Ga₂SiSe (I4̄2d, No. 122), interstitial Cu atom (Cuᵢ) by the study of a defect (r2SCAN, against HSE06's band edges) → defect formation energy for a midgap Fermi level, minimized over the allowed atomic chemical potentials 1.71 eV, ΔEf of the interstitial (EF at mid-gap, μ of the pure element) 1.41 eV
CaIn2S4 (Pnma) by hybrid DFT (HSE06) → computed electronic band gap 2.56 eV; vs experimental value: CaIn2S4 (Fd-3m): optical gap = 2.03 eV (powder, direct, hydrothermal microspheres, UV-Vis DRS Tauc plot)
AgGa5Se4S4 (P-42m) by DFT (r2SCAN) → separation between the STH level and the top of the valence band 0.18 eV, self-trapped hole (STH) binding energy 0.07 eV
Sc₃Mg₃In₂ (P4/mmm, No. 123) by r2SCAN+rVV10 → shear modulus 33 GPa, Young's modulus E 83 GPa
CrNi₂B₄ (Immm, No. 71) by DFT (r2SCAN) → magnetization M 0.00 μB/atom
PbZrO₃(001) surface (Pbam, No. 55), differently terminated by DFT (r2SCAN) → surface energy 0.83 J/m2
Ce₄Pd₃Bi₈ (P4̄m2, No. 115) by r2SCAN+rVV10 → site magnetic moment (max.) 0.95 μ_B, volume magnetization μ0M 0.00 T, abs((N_↑ − N_↓)/(N_↑ + N_↓)) at EF 0.00 %, energetic preference for ferromagnetism over the lowest-lying alternative ordering -15 meV per magnetic atom
Sr23BeHf4O32 (Cm) by r2SCAN0 (remark: without LO-TO splitting) → ω_max(Γ) 872 cm⁻¹
LuV₂O₆ (P1̄, No. 2) by r2SCAN+U → shear modulus 68 GPa, Young's modulus E 168 GPa
HfZrN₂ (R3̄m, No. 166), interstitial Br atom (Brᵢ) by DFT (r2SCAN) (remark: with one N atom pushed out of its site, with the framework broken) → interstitial bromine binding energy -9.16 eV
TlAgS (Pnma, No. 62) by HSE06 with spin-orbit coupling where it matters, averaged at 300 K, over all directions → direction-averaged hole mass from HSE06 0.75 m_0
Y₃Mg₂Pd₃(133) surface (Cmcm, No. 63) by DFT (r2SCAN) → surface energy 1.10 J/m2
Na2TeO4 (Pbcn), (101) surface by DFT (r2SCAN) → surface energy 0.71 J/m2
monoclinic LiErO₂ by DFT (r2SCAN) (remark: 4f levels left out) → computed electronic band gap 4.85 eV
La₃Ni₄Si₄ (Immm, No. 71) by DFT (r2SCAN) → weighted surface energy γ̄ (Wulff shape) 1.18 J/m2, Wulff area ratio A_{hkl}/A_total for the dominant form 61 %, flatness of the crystal's equilibrium form 1.07, elongation ratio of the Wulff shape 1.01, sphericity (Wulff construction) 0.92, E_f of a 5 nm nanoparticle -0.580 eV atom⁻¹
Ba2V3O9 (P21) by r2SCAN+U+rVV10 → mass density 4.66 g/cc, signed distance to the hull of all other phases (positive above) 9 meV per atom